r2SCAN+rVV10 predicts that the etch step (*Si)3Si• + XeF2(g) → (*Si)3SiF + XeF(g) (the dangling bond taking F from XeF2) on Si(111) terminated with one F per outermost Si atom (1.15 nm² supercell) has a zero-point correction to the adsorption energy before reaction of 0.02 eV and a zero-point correction to the reaction energy (from the separated reactants to the separated products) of 0.00 eV. r2SCAN+rVV10 predicts that the etch step (*Ge)(*GeCl)(*Si)SiCl + Cl2(g) → (*GeCl)(*Si)SiCl2 + *GeCl (Cl2 breaking the Si-Ge back bond) on Si₀.₅Ge₀.₅(100)-2×1 capped with one Cl per dimer atom (1.22 nm² supercell) (remark: one random arrangement of the alloy) has a zero-point correction to the adsorption energy before reaction of 0.01 eV and a zero-point correction to the reaction energy (from the separated reactants to the product) of 0.04 eV. r2SCAN+rVV10 gives the reaction O-H* + Hf(MeCp)2Me(OMe) → O-Hf(MeCp)Me(OMe)* + MeCpH (first ligand exchange) on hydroxylated monoclinic HfO2(-111), with 2.3 terminal OH and 2.3 bridging OH per nm² (1.31 nm² cell) a zero-point correction to the adsorption energy before reaction of -0.05 eV and a zero-point correction to the reaction energy (from the separated reactants to the separated products) of -0.05 eV. r2SCAN+rVV10 predicts that the reaction O-SiMe2(NMe2)* + HCOOH → O-SiMe2(O2CH)* + HNMe2 (co-reactant's ligand exchange; following O-H* + SiMe2(NMe2)2 → O-SiMe2(NMe2)* + HNMe2; the grafted Si is bonded to one O of the surface) on silanol-terminated SiO₂(101) in the α-cristobalite structure, αOH = 4.9 OH/nm² (single silanols only) (1.63 nm² supercell) has a zero-point correction to the adsorption energy before reaction of 0.00 eV and a zero-point correction to the reaction energy (from the separated reactants to the separated products) of 0.04 eV. r2SCAN+rVV10 gives the etch step COF2(g) → COF (on 1 Ga and 1 N) + F (on 1 Ga) (COF2 breaking its C-F bond) on bare GaN(10-10) (0.99 nm² cell) (remark: the path starts from an adduct) a zero-point correction to the adsorption energy before reaction of 0.04 eV. r2SCAN+rVV10 gives the etch step (*N)2(*NH)Si(OH) + HCl(g) → (*N)2SiCl(OH)···*NH2 (HCl adding across the Si-N back bond (to *NH)) on β-Si3N4(0001) with 6.0 OH and 6.0 NH per nm² (1.50 nm² cell) (remark: the surface is metastable, as it has a lower form) a zero-point correction to the adsorption energy before reaction of 0.05 eV.